First-principles data

## tetragonal TaRu5Al4 [P4/mmm, #123], neutral Ru-on-Ta antisite (Ru_Ta), 40-site supercell
DFT (PBEsol) results
N(E) within ~0.4 eV of EF: 0.676 states/eV per atom

## tetragonal Sc2HfP2 [P4/mbm, #127], (100) slab, thickness t = 13.8 Å
HSE12 results
calculated energy band gap: 0.0 eV

## tetragonal Y4BiTe3 [I4/mmm, #139], (100) slab, thickness t = 12.2 Å
DFT (r2SCAN) results
surface energy σ: 0.4 J/m2

## monoclinic Zr2Ta4C5Si [Pm, #6], neutral Ta vacancy (V_Ta) (6-fold site), 24-site supercell, all Δμ = 0 relative to the elemental phases
optB88-vdW results
remark: doubtful: it includes the strain energy of another functional's geometry
formation energy: 4.9 eV

## NiHfP2 [P4/nmm], Al substituting for Ni, 1 in 8
DFT (LDA) results
N(E) within ~0.4 eV of EF: 0.330 states/eV per atom

## orthorhombic Ga5Al3Sb8 [Amm2, #38], neutral Ga vacancy (V_Ga) (site 2 of 3), 32-site supercell, all Δμ = 0 relative to the elemental phases
DFT (LDA) results
remark: doubtful
formation energy: 2.2 eV

## tetragonal Al3PAs2 [I-4m2, #119], (100) slab, thickness t = 7.9 Å
TASK results
ionisation energy: 5.9 eV

## hexagonal Ti4GaC2S [P-6m2, #187]
PET-OMAD-S (machine-learned potential) results
remark: without LO-TO splitting
highest-frequency Γ mode without LO–TO splitting: 634 cm⁻¹

## Ga3NP2 [Imm2], (010) surface, 21.9 Å film
hybrid DFT (HSE06) results
mean NN distance: 2.099 Å
slab thickness d between the centres of the outermost atoms: 20.51 Å
closest atom–atom distance: 1.932 Å

## trigonal YSc2S3 [P-3m1, #164], (10-10) slab, thickness t = 12.9 Å
r2SCAN+SOC results
calculated energy band gap: 0.0 eV

## willemite-type Zn2GeO4
r2SCAN+D3(BJ)-ATM results
mean electronic dielectric constant ε∞: 3.295
isotropically averaged refractive index n(λ → ∞): 1.815
signed birefringence (nε − nω): 0.035
experiment: refractive index 1.769 (at 589 nm, middle principal value)

## Mg2Hf2Zr [I4/mmm], neutral Zr vacancy, 25-atom cell, from the pure elements
MS-B86bl results
remark: doubtful: it includes the strain energy of another functional's geometry
formation energy: 2.9 eV

## Ba2LiAg3Ge4 [P-4m2]
DFT (LDA) results
N(E) within ~0.4 eV of EF: 0.528 states/eV per atom

## trigonal HgBi2 [P-3m1, #164], (10-10) slab, thickness t = 7.8 Å
r2SCAN+D4 results
remark: doubtful
WF: 4.2 eV

## Hf5S6Se4 [C2/m], I substituting for Se (site 1 of 2), 1 in 12
rev-vdW-DF2 results
remark: doubtful: it includes the strain energy of another functional's geometry
substitution energy E_sub: 0.2 eV

## monoclinic VNiGe [P2_1/m, #11], (001) slab, thickness t = 6.7 Å
BLYP results
N(E) within ~0.2 eV of EF: 0.704 states/eV per atom